With r²SCAN, we obtain for the Li-Pd-Sn compound Li5Pd6Sn (space group Cmmm) an interband ε2 (3 eV) of 8.0 and an interband ε2 (5 eV) of 3.9.
With r²SCAN, we obtain for the Cr-Rh-Ir compound Cr6Rh5Ir (space group Immm) a volume of 14 Å³/atom.
With r²SCAN, we obtain for the Ni-Cu-Al compound Ni2Cu3Al3 (space group P-62m) a mean Bader basin volume (Ni) of 18.4 Å³, a mean Bader basin volume (Cu) of 14.3 Å³ and a mean Bader basin volume (Al) of 6.2 Å³.
Calculations on C11H16N2O6Zn (space group P1) with r²SCAN+rVV10 yield a nearest neighbours (H–O) of 0.98 Å, a nearest neighbours (N–H) of 1.03 Å, a nearest neighbours (H–C) of 1.08 Å, a nearest neighbours (C–O) of 1.25 Å, a nearest neighbours (N–C) of 1.34 Å and a nearest neighbours (C–C) of 1.38 Å.